DFT results

| Crystal | Space group | experiment | Theory | Formation energy [eV per atom] |
|---|---|---|---|---|
| Ga2Al2SnO8 | C2/m | - | r²SCAN | -2.5 |
| ordered GaSe0.5S0.5 | P6_3mc | - | r²SCAN+rVV10 | -0.7 |
| Ag | C2/m | - | r²SCAN | 0.0 |
| AgRbH3 | I4/mmm | - | r²SCAN+rVV10 | 0.0 |
| scheelite-type ScLiF4 | - | - | r²SCAN | -3.9 |
| SnZnHg2Cs2Sb4 | P4_2/mcm | - | HSE06 | -0.2 |
| Mg2BN2Cl | R-3m | - | r²SCAN | -1.4 |
| Ru3Ti3As2P | P-62m | - | r²SCAN+rVV10 | -0.9 |
| SrFe4O7 | P-31c | - | r²SCAN | -2.0 |
| W3Gd2Ba6O18 | R-3 | - | r²SCAN | -3.1 |
| Th2YN | P6_3/mmc | - | r²SCAN | -0.7 |
| SnInTe2 | R-3m | - | rev-vdW-DF2 | -0.3 |
| RhNb12Ge3 | Fm-3 | - | r²SCAN | -0.3 |
| TaInO3 | Fd-3m | - | r²SCANh | -2.4 |
| Be7Mg3LiBN8 | P3m1 | - | HSE06 | -1.1 |
| Sr2NO6H3 | P-62m | - | r²SCAN | -1.7 |
| Cu2Pd2Li | I4/mmm | - | r²SCAN | -0.2 |
| Ti4C3S | P6_3/mmc | - | r²SCAN | -1.2 |
| Hf3Se2S | P-62m | - | r²SCAN+rVV10 | -1.5 |
| ScAuTe2 | P-3m1 | - | r²SCAN+rVV10 | -0.8 |
| Hg3GeTe5 | C2221 | - | r²SCAN+rVV10 | -0.1 |
| UPb2BaRb2O9 | P-3m1 | - | HSE06 | -2.0 |
| AuSrBaAs | F-43m | - | r²SCAN+rVV10 | -1.1 |
| AgInGeSe4 | I-4 | - | r²SCAN+rVV10 | -0.4 |
| TiLiB4 | P6/mmm | - | r²SCAN | -0.6 |
| GaGeO2N | C2/m | - | r²SCAN | -1.3 |
| Si3Se5S | P4_2/m | - | r²SCAN | -0.5 |
| SmY2Ta3O12 | C2/c | - | r²SCAN | -3.5 |
| MgF2 | Pnma | MgF2 (P42/mnm): formation enthalpy = -1124.2 kJ/mol (298 K) | r²SCAN+U | -3.8 |
| V2BiSbO8 | C2 | - | r²SCAN | -2.1 |
| ReW2TaS8 | Pmmn | - | r²SCAN+rVV10 | -1.0 |
| SnSe | P2_1/m | SnSe (Pnma): formation enthalpy = -21.5 kcal/mol (298 K) | HSE06 | -0.4 |